Calculations on Fe3PtAl4 (P4/mmm) with PBEsol+DMFT yield a largest lasting magnetic moment of any d shell in the paramagnetic regime of 0.496 μB, a largest instantaneous d-shell moment m_inst of 1.701 μB and an effective mass enhancement of 1.575. With PBEsol+DMFT, we obtain for substitutional yttrium on the strontium site in K2NiF4-type Sr2RuO4 (1 in every 10 substituted) a largest lasting magnetic moment of any d shell in the paramagnetic regime of 0.948 μB and a largest instantaneous d-shell moment m_inst of 1.753 μB.